DFT results

| formula | symmetry | case | method | remark | ⟨ε⊥⟩ [%] |
|---|---|---|---|---|---|
| Ga3AlSe2S2 | P3m1 | +2.4% uniaxial strain along [1-100] | HSE06+D3 | - | -0.485 |
| scheelite CaWO4 | - | +3% strain applied along the [001] axis | DFT-r2SCAN | - | -0.613 |
| C40 VSi2 | #180 | -2% strain applied along the [0001] axis | DFT-r2SCAN | - | 0.344 |
| tetragonal scheelite BiVO4 | #88 | -3% strain applied along the [001] axis | DFT-HSE06 | - | 0.939 |
| hexagonal LiO | #194 | -1.5% strain applied along the [1-100] axis | DFT-HSE06 | - | 0.320 |
| tetragonal Rb2CaMgSb2 | #115 | -1% strain applied along the [001] axis | DFT-HSE06 | - | 0.245 |
| Pt2Si | I4/mmm | -2% uniaxial strain along [110] | DFT-r2SCAN | - | 0.564 |
| tetragonal VCu2Ge | #139 | -2% strain applied along the [110] axis | DFT-r2SCAN | - | 0.588 |
| tetragonal ZnCdTe2 | #115 | +3% strain applied along the [110] axis | DFT-r2SCAN | - | -1.097 |
| tetragonal Mg2SnSiN4 | #82 | +1% strain applied along the [001] axis | DFT-PBEsol | - | -0.394 |
| trigonal Cd3ZnS3Te | #156 | +2% strain applied along the [11-20] axis | DFT-r2SCAN | - | -0.681 |
| tetragonal FeNi9Cu2 | #123 | -1.2% strain applied along the [001] axis | DFT-r2SCAN | - | 0.481 |
| NbMoIr6 | P-6m2 | +1.6% uniaxial strain along [1-100] | DFT-r2SCAN | - | -0.363 |
| hexagonal SmCo3B2 | #191 | -1.2% strain applied along the [0001] axis | DFT-PBEsol | - | 0.516 |
| hexagonal LaGa2 | #191 | +1% strain applied along the [1-100] axis | DFT-r2SCAN | - | -0.204 |
| rhombohedral Sb4Te3 | #166 | -1.5% strain applied along the [11-20] axis | DFT-r2SCAN | - | 0.736 |
| EuCuSF | P4/nmm | +2% uniaxial strain along [001] | DFT-PBEsol | - | -0.620 |
| tetragonal Ta5Nb4 | #139 | +3% strain applied along the [001] axis | DFT-r2SCAN | - | -1.024 |
| hexagonal NbTe2 | #187 | -3% strain applied along the [1-100] axis | r2SCAN+D3(BJ) | - | 0.787 |
| trigonal Ti2CoPd2Si4 | #164 | -0.8% strain applied along the [11-20] axis | DFT-r2SCAN | - | 0.314 |
| tetragonal Mn3N2 | #139 | +3% strain applied along the [001] axis | DFT-PBEsol | not the ground state | -0.849 |
| hexagonal TaCu5 | #189 | +2% strain applied along the [0001] axis | DFT-r2SCAN | - | -0.402 |
| tetragonal Ni2B | #140 | -0.5% strain applied along the [001] axis | DFT-r2SCAN | - | 0.138 |
| AlAgF6 | R-3 | -1% uniaxial strain along [0001] | DFT-r2SCAN | - | 0.449 |